First-principles data

MEAM (force field) gives the (100) surface of CoPd5 (space group Cmmm) (3.8 Å film) a surface energy of 1.8 J/m2.
optPBE-vdW predicts that In₂Ag₂AuPd₂(100) (space group C2/m) (film 9.1 angstroms in thickness) (remark: doubtful: it includes the strain energy of another functional's geometry) has a surface energy of 0.9 J/m2.
EAM (force field) gives CoTa₅(010) (space group Cmmm) (film 6.6 angstroms in thickness) a surface energy of 2.1 J/m2.
BEEF-vdW gives indium(I) sulfide(10-10) (space group P31m) (film 11.4 angstroms in thickness) (remark: doubtful: it includes the strain energy of another functional's geometry) a surface energy of 0.3 J/m2.